DFT results

ordered Si0.2Ge0.8 [R3m, rhombohedral]
functional: HSE06
remark: doubtful: it includes the strain energy of another functional's geometry
enthalpy of formation: 0.01 eV/atom

Ti2HfGa5 [I4mm]
functional: vdW-DF3-opt1
remark: doubtful: it includes the strain energy of another functional's geometry
enthalpy of formation: -0.37 eV/atom

Al3MnTiZr2 [P6mm, hexagonal]
functional: SevenNet-l3i5 (machine-learned potential)
remark: doubtful: this method may have relaxed the cell to another structure than the given one
enthalpy of formation: -0.35 eV/atom

Pd5CdAs [P4/mmm, tetragonal]
functional: GGA-PBEsol
enthalpy of formation: -0.39 eV/atom

AlCuS2 [P4_2/m, tetragonal]
functional: r²SCAN
enthalpy of formation: -0.83 eV/atom

Cd6TeSe5 [Cm, monoclinic]
functional: HSE06
enthalpy of formation: -0.73 eV/atom

CaMgSi2Al [I-4m2, tetragonal]
functional: r2SCAN+D3(BJ)
remark: doubtful: it includes the strain energy of another functional's geometry
enthalpy of formation: -0.31 eV/atom

Co2MoHf2Ta [Fmm2, orthorhombic]
functional: GGA-PBEsol
enthalpy of formation: -0.23 eV/atom

Be2Si2P3As [C2]
functional: GGA-PBEsol
enthalpy of formation: -0.33 eV/atom

Mg2CdN2 [C2/m]
functional: SevenNet-l3i5 (machine-learned potential)
enthalpy of formation: -0.32 eV/atom

Zr2MoAu [Fm-3m]
functional: GGA-PBEsol
enthalpy of formation: -0.29 eV/atom

BiIn2Au2Sb [P-4m2, tetragonal]
functional: SCAN+rVV10
enthalpy of formation: -0.17 eV/atom